{"formula": "N_O in amorphous In-Zn oxide (In:Zn = 2:1)", "case": "in place of an O atom that had three In neighbors at 2.09, 2.09 and 2.12 Å, Fermi level at the bottom of the conduction band, with 1/2 N₂ and 1/2 O₂ as references", "xc": "DD-PBE0", "remark": "a learned potential made the glass; not checked against measurements, and a related check on crystals missed; one site in one model; includes a lasting rearrangement of the glass", "formation energy at charge -1 [eV]": 4.21}
{"formula": "OH-terminated α-cristobalite SiO₂(101) with 4.9 single Si-OH groups per nm²", "case": "band of the O-H stretch of OH bonded to Si (one mode per cell) at the reacting site after the step O-H* + SiMe3Cl → O-SiMe2Cl* + CH4, A_cell = 1.6 nm²", "xc": "PBEsol", "remark": "the product may have lower forms", "mean bond length ⟨r⟩ of the stretching bonds [angstrom]": 0.976}